DFT results

Crystal, Space group, System, Theory, Density of states within about 0.4 eV of the Fermi energy [states/eV per atom]
Ca₂Ni₂Zn, Immm, "neutral antisite Ca on the Zn sublattice (Ca_Zn), 40-atom supercell", r2SCAN+rVV10, 0.491